First-principles data

r²SCAN+rVV10 gives an m-HfO2 (100) slab in vacuum (P21/c, 12 cation layers) (bare) (remark: the same calculation in HSE06 missed its lab check; the k-mesh can miss a band edge) an ionisation energy (from the bulk band edge, mean of both faces) of 7.91 eV.